First-principles data

α-cristobalite SiO<sub>2</sub>(101) with a single-silanol density of 4.9 nm⁻², band of the bend of OH bonded to Si (mixed with the Si-O stretch of OH bonded to Si; motion of the slab's own bonds; 3 modes per cell) at the reacting site after the step O-SiMe3* + HfCl4 → O-HfCl3* + SiMe3Cl (earlier: SiMe3(NMe2) binds at O-H and loses NMe2 as HNMe2), 1.6 nm² cell | r2SCAN+rVV10 (remark: not checked against measurements; the product may have lower forms; less sure, as it couples to atoms that were held) | infrared intensity (per cell, field normal to the surface) 170 km/mol